Simulation summary

crystal & space group & theory & remark & bulk modulus K [GPa] \\
\hline
HfIr3Co3As4 (hafnium iridium cobalt arsenide) & Amm2, No. 38 & SevenNet-l3i5 (machine-learned potential) & - & 210 \\
ScTaS6 (scandium tantalum sulfide) & Pm, No. 6 & SevenNet-l3i5+D3(BJ) (machine-learned potential) & - & 46 \\
GeSi7 & P-43m, No. 215 & PET-OMat-S (machine-learned potential) & - & 84 \\
Zr3WO8 (zirconium tungsten oxide) & P-4m2, No. 115 & PET-OMat-S (machine-learned potential) & - & 184 \\
As3Ga4Sb & P-43m, No. 215 & DFT-PBE & - & 55 \\
PdPtS2Se2 & P21/c, No. 14 & PET-MAD-S 1.6 (machine-learned potential) & doubtful: it relaxed to a cell whose proportions differ from the given one's by over 8% & 32 \\
Ba2HfRuO6 (barium hafnium ruthenium oxide) & P4/mmm, No. 123 & SevenNet-0 (machine-learned potential) & not the ground state & 153 \\
Hg2In3GaSe8 (mercury indium gallium selenide) & C2, No. 5 & PET-OMat-S (machine-learned potential) & - & 25 \\
As3Ga4P & P-43m, No. 215 & GFN1-xTB (tight binding) & - & 61 \\
MgHg2Zn3O6 (magnesium mercury zinc oxide) & C2, No. 5 & MACE-MPA-0+D3(BJ) (machine-learned potential) & - & 109 \\
AlAs2Ga4InP4 & Cm, No. 8 & PET-MAD-S 1.6 (machine-learned potential) & - & 71 \\
MgSb2 (magnesium antimonide) & P21/m, No. 11 & PET-OMat-S (machine-learned potential) & - & 33 \\
Y4MgZnS8 (yttrium magnesium zinc sulfide) & F-43m, No. 216 & PET-OMat-S+D3(BJ) (machine-learned potential) & - & 68 \\
B3Ga2N2P3 & Cm, No. 8 & MACE-MPA-0 (machine-learned potential) & - & 73 \\
Al3AsInPSb2 & Cm, No. 8 & SevenNet-l3i5 (machine-learned potential) & - & 57 \\
MgZn4S5 & R3m & DFT-PBE & - & 73 \\